DFT results

compound; symmetry; case; functional; remark; result
Cd4BeTe5; I-4; -; r2SCAN; -; "Kurtz–Perry effective second-harmonic generation coefficient dKP 42.9 pm/V; maximum SHG coefficient d for parallel pump and harmonic polarizations 58.6 pm/V; Miller δ 0.159 pm/V"
yttrium aluminum oxide (Y3AlO6); R-3, #148; evaluated at temperature T = 300 K; r2SCAN; -; "cubic anharmonic force as a percentage of the harmonic force at classical thermal displacements 13; percent 4-phonon contribution to τ⁻¹ of heat-carrying phonons 2; tunnelling contribution as a percentage of thermal conductivity 5"
wurtzite-derived Zn2PN3; -; -; r2SCAN; signs depend on the cell's orientation; "d32 coefficient for second-harmonic generation -4.01 pm/V; d31 coefficient for second-harmonic generation -2.92 pm/V; d33 coefficient for second-harmonic generation 2.74 pm/V"
CeRh3 intermetallic; Pm-3m, #221; -; PBEsol + SOC; -; "unscreened plasma frequency 5.5 eV; Fermi velocity vF (rms) 0.48 ×10⁶ m/s; ω_log 15 meV; root-mean-square phonon energy ħω_2 weighted by electron–phonon coupling 16 meV; EPC constant λ × second moment of the phonon energy ⟨ω²⟩ 78 meV²; λ-weighted median phonon energy 16 meV"
MnCrAsO6; P4_2nm, #102; -; r2SCAN+U and HSE06; -; "stiffness matrix element C11 315 GPa; stiffness matrix element C12 222 GPa; stiffness matrix element C13 153 GPa; stiffness matrix element C33 513 GPa; stiffness matrix element C44 151 GPa; stiffness matrix element C66 249 GPa"
olivine-type Mg2SnSe4; -; -; r2SCAN+rVV10 and r2SCAN; -; mean polar LO phonon energy 33 meV
CaHg2 intermetallic; P6/mmm, #191; -; r2SCAN; -; "average linear TEC at T = 100 K 25.0 ×10⁻⁶ K⁻¹; average linear TEC at T = 200 K 28.0 ×10⁻⁶ K⁻¹; average linear TEC at room temperature 28.0 ×10⁻⁶ K⁻¹"
As2P; C2/m, #12; electrons as charge carriers; r2SCAN + SOC; The undoped crystal's own electrons and holes change the coefficient by 10 μV/K or more up to 10¹⁸ per cm³ at 900 K, and the second set's often at heavier doping and lower temperature too. Those values hang on the gap, and on giving electrons and holes the same relaxation time. r2SCAN usually makes a gap too narrow. HSE06 gives these bands a gap of 1.47 eV; "thermopower S with 1e+18 carriers/cm³ at room temperature -497 uV/K; thermopower S with 1e+19 carriers/cm³ at room temperature -308 uV/K; thermopower S with 1e+20 carriers/cm³ at room temperature -145 uV/K; thermopower S with 1e+21 carriers/cm³ at room temperature -40 uV/K"
chalcopyrite MgSiAs2; I-42d, #122; -; r2SCAN; -; "√⟨u²⟩ per Cartesian component for Mg at 298 K 0.115 angstrom; √⟨u²⟩ per Cartesian component for Si at 298 K 0.089 angstrom; √⟨u²⟩ per Cartesian component for As at 298 K 0.094 angstrom"
Zr3Pd4Bi4 intermetallic; I-42m, #121; -; r2SCAN + SOC; The undoped crystal's own electrons and holes change the coefficient by 10 μV/K or more up to 10¹⁹ per cm³ at 600 K and up to 10²⁰ at 900 K, and the second set's often at heavier doping and lower temperature too. Those values, of which some even have their sign reversed, hang on the gap, and on giving electrons and holes the same relaxation time. HSE06 gives these bands a gap of 0.54 eV; "intrinsic electron or hole concentration at room temperature 3.7e+15 cm^-3; intrinsic electron or hole concentration at 600 K 9.1e+17 cm^-3; intrinsic electron or hole concentration at 900 K 9.3e+18 cm^-3"
Zr9O2N4; P-3c1, #165; -; r2SCAN; -; energy below which phonons contribute half of the electrical resistivity at 77 K 20 meV
HfOSe; P213; -; r2SCAN; signs depend on the cell's orientation; d14 coefficient for second-harmonic generation 26.3 pm/V
MgZnSeS; P3m1, #156; -; r2SCAN; -; "energy above the convex hull 24 meV/atom; energy of cohesion 3.41 eV per atom; ρ_calc 3.66 g/cm³"
strontium platinum oxide (SrPtO3); Cmcm, #63; electrons as charge carriers; r2SCAN + SOC; The undoped crystal's own electrons and holes change the coefficient by 10 μV/K or more up to 10¹⁸ per cm³ at 900 K, and the second set's often at heavier doping and lower temperature too. Those values hang on the gap, and on giving electrons and holes the same relaxation time. r2SCAN usually makes a gap too narrow. HSE06 gives these bands a gap of 2.86 eV; "thermopower S with 1e+18 carriers/cm³ at room temperature -699 uV/K; thermopower S with 1e+19 carriers/cm³ at room temperature -500 uV/K; thermopower S with 1e+20 carriers/cm³ at room temperature -305 uV/K; thermopower S with 1e+21 carriers/cm³ at room temperature -130 uV/K"
BaCu2SiSeS3; P1, #1; -; r2SCAN; -; "ε∞ 5.78; lattice contribution to the permittivity ε_latt 3.82; RI 2.40; birefringence 0.308; normal-incidence reflectance below the band gap 0.170; high-frequency polarizability α∞ 26.9 Å³ per formula unit"
CsCl-type LiAg; Pm-3m, #221; -; r2SCAN; -; "Fermi velocity vF (rms) 1.14 ×10⁶ m/s; ω_log 8.6 meV; root-mean-square phonon energy ħω_2 weighted by electron–phonon coupling 20 meV; EPC constant λ × second moment of the phonon energy ⟨ω²⟩ 160 meV²; λ-weighted median phonon energy 7.7 meV; maximum phonon energy 46 meV"